DFT results

1. Hf<sub>2</sub>ZrSe<sub>4</sub>Te<sub>2</sub> (P3m1, #156): rVV10 volumetric mass density 6.792 g/cm³, mean nearest-neighbour (NN) spacing 2.758 Å, cell parameter a 3.864 Å, lattice constant c 19.28 Å, average nearest-neighbor distance at the 6-coordinate Zr site 2.822 Å
2. Na<sub>3</sub>Ba<sub>2</sub>CaP<sub>2</sub>Bi (Amm2, #38): hybrid DFT (HSE06) calculated minimum direct energy gap 1.337 eV
3. Ca<sub>2</sub>Pt<sub>3</sub>Rh (R-3m, #166): DFT-PBEsol (remark: without LO-TO splitting) ω<sub>max</sub>(Γ) 245 1/cm
4. BaCuP (P63/mmc): PET-MAD-S 1.6 (machine-learned potential) volume 23.3 Å³ per atom
5. Pb<sub>2</sub>Sn<sub>2</sub>Se<sub>2</sub>TeS (Cm, #8), +1.6% uniaxial deformation along [010]: DFT (r2SCAN) (remark: without LO-TO splitting) ω<sub>max</sub>(Γ) 179 1/cm
6. ordered InAs<sub>0.4</sub>Sb<sub>0.6</sub> (R3m, #160): DFT (r2SCAN) volume 32.5 Å³ per atom
7. PbBr2 (Fm-3m): DFT-PBEsol min. optical phonon freq. at Γ (imag. as negative) 56.84 1/cm
8. Y<sub>2</sub>CuAu (Fm-3m, #225), keeping the Y<sub>2</sub>CuGa lattice: hybrid DFT (HSE06) mean density of states in a window of roughly ±0.2 eV centred on E<sub>F</sub> 0.429 states/eV per atom, average Fermi velocity 5.608 10⁵ m/s
9. HfSnSSe<sub>3</sub> (P3m1, #156), under an applied pressure of 4 GPa: HSE06+D3 volume 22.5 Å³ per atom
10. InAuNiSn (P3m1), +1.5% biaxial strain in the (11-20) plane, other dimensions held: HSEsol+SOC calculated E<sub>g</sub> 0.00 eV
11. CdZnSeTe (I2<sub>1</sub>2<sub>1</sub>2<sub>1</sub>, #24), under an applied pressure of 8 GPa: Stillinger-Weber (force field) volume 25.1 Å³ per atom
12. GeSi3C4 (P-4m2), +1.5% uniaxial strain along [001]: PET-OMat-S (machine-learned potential) volume 11.0 Å³ per atom